Calculated properties

tetragonal AuSn₃ in I-42m, #121; r2SCAN; L*: 91; CIE 1976 a* coordinate: 0.00; CIE b*: 0.00; chroma (C*ab): 0.00